Computed values

## trigonal Sn3Ge2 (space group P-3, no. 147)
DFT (r2SCAN) results
formation energy per atom: 0.04 eV per atom

## monoclinic Mn20Li7O40 (space group Cm, no. 8)
r2SCAN+U results
remark: the magnetic order is undecided
magnetic moment per atom: 1.00 μB/atom